formula  space group  functional  remark  result
Ni5PtCo2  I4/mmm  PBEsol  -  energy of mixing from Ni3Co and Pt3Co in the Pm-3m structure -8.313 meV/atom; Poisson's ratio (Hill average) 0.291; longitudinal speed of sound in a polycrystal 5.843 km/s; transverse speed of sound in a polycrystal 3.173 km/s; elastic Debye temperature 472.4 K
Co2 Ni1 Pt5  I4/mmm, #139  LDA (VWN)  doubtful: it includes the strain energy of another functional's geometry  energy of mixing from Ni3Co and Pt3Co in the Pm-3m structure -4.963 meV/atom